Computed values

- fluorinated monoclinic HfO2(-111), with 18.3 F per nm², O atom (bonded to O) of intact adsorbed O3, coverage 0.76 per nm²: r²SCAN ΔSCF on r²SCAN+rVV10 geometries (remark: not checked against measurements; the surface is metastable, as it has a lower form; less sure, as electrons probably drifted into a level that the hole pulls down) O 1s binding energy shift relative to O bonded to O in gas-phase O3 -1.41 eV, ΔBE_final-state(O 1s) relative to O bonded to O in O3(g) -3.22 eV